hexagonal Hf2Mo2CN3 (space group P-6m2, #187), under uniaxial strain of +3% in the [11-20] direction, other dimensions fixed by PET-MAD-S 1.6 (machine-learned potential) → strain energy Es 13.48 meV/atom, uniaxial tensile stress (negative in compression) 12.38 GPa
Co5Cu (space group P-62m), +2.4% uniaxial strain along [1-100] by MEAM (force field) → strain energy Es 4.234 meV/atom, uniaxial tensile stress (negative in compression) 4.913 GPa
monoclinic ordered Hf0.75Zr0.25Se2 (space group P2/m, #10), (100) biaxial strain, ε = +0.75% by PBE+D3(BJ) → strain energy Es 1.096 meV/atom, average in-plane normal stress (+ tensile, − compressive) 1.017 GPa
trigonal Cd2ZnSeTe2 (space group P3m1, #156), (10-10) biaxial strain, ε = +0.8% by Stillinger-Weber (force field) → strain energy Es 0.991 meV/atom, average in-plane normal stress (+ tensile, − compressive) 0.665 GPa
cubic CsTlF3 (space group Fm-3m, #225), (001) biaxial strain, ε∥ = +2%, ε⊥ = 0 by LDA → strain energy Es 4.034 meV/atom, average in-plane normal stress (+ tensile, − compressive) 1.995 GPa
trigonal ordered In0.75Ga0.25Se0.5S0.5 (space group P3m1, #156), (0001) biaxial strain, ε∥ = +4.5%, ε⊥ = 0 by PBE+D3(BJ) → strain energy Es 28.59 meV/atom, average in-plane normal stress (+ tensile, − compressive) 3.489 GPa
ScTlSe2 (space group R-3m), -3.6% uniaxial strain along [0001] by PBEsol → strain energy Es 7.421 meV/atom, uniaxial tensile stress (negative in compression) -2.561 GPa
SnGe4Si (space group Imm2), +1% biaxial strain in the (001) plane by PBEsol (remark: doubtful) → strain energy Es 1.533 meV/atom